Calculated properties

With DFT (r2SCAN), we obtain for intermetallic MnPtCuZn (F-43m) a log-log slope of magnetic moment versus volume of 0.39 and a bulk modulus B of 151 GPa.

Calculations on Y6Ru5Rh (Immm) with DFT (r2SCAN) yield an absorptive part of the interband relative permittivity at 0.5 eV of 31, an absorptive part of the interband relative permittivity at 0.75 eV of 14, an absorptive part of the interband relative permittivity at 1 eV of 11, an absorptive part of the interband relative permittivity at 1.25 eV of 9.4, an absorptive part of the interband relative permittivity at 1.5 eV of 9.9 and an absorptive part of the interband relative permittivity at 2 eV of 11.

Calculations on intermetallic La14MgAl (P4/mmm) with DFT (r2SCAN) yield a G of 16.9 GPa, a Young modulus of 42.0 GPa, a transverse contraction ratio of 0.24, a density of 5.99 g cm⁻³, a bulk modulus B of 27.3 GPa and a universal anisotropy index A^U of 0.65.

Calculations on GdCu3(OH)6Cl3 (P-3m1) with r²SCAN+U yield an electron occupation of the 5d subshell per gadolinium atom of 1.1, a gadolinium 5d band centre (filled states only, valence band top at zero) of -3.50 eV, an electron occupation of the 4f subshell per gadolinium atom of 7.1, a gadolinium 4f band centre (filled states only, valence band top at zero) of -2.94 eV, an electron occupation of the 3d subshell per copper atom of 9.2 and a copper 3d band centre (filled states only, valence band top at zero) of -3.14 eV.

With hybrid DFT (HSE06), we obtain for gallium hafnium chloride (Ga3HfCl7) (Cm) a calculated lowest direct bandgap of 3.58 eV, a calculated band gap with SOC of 3.47 eV and a calculated direct band gap with SOC of 3.57 eV.

With DFT (r2SCAN), we obtain for magnesium indium osmium oxide (Mg2InOsO6) (R3) an energy above hull (E_hull) of 33 meV per atom, an atomisation energy per atom of 5.13 eV/atom, a density of 6.76 g cm⁻³ and a formation energy per atom including spin-orbit coupling of -2.033 eV/atom.

With DFT (r2SCAN), we obtain for ScNi4Cu2 (I4/mmm) a lightness (L*) of 83, a CIE a* of 0.00, a CIE b* of 4 and a metric chroma C*ab of 4.

Calculations on HoAuPb (F-43m) with DFT (r2SCAN) yield a DOS at EF with SOC of 0.06 per eV per atom.